First-principles data

DFT-r2SCAN run on Ag3In (space group I4/mmm), gallium-on-indium substitution, 12.5% Ga finished: average distance from the dopant site to its 12 nearest neighbors = 2.912 Å, per-atom volume change ΔV/V0 = -0.809 %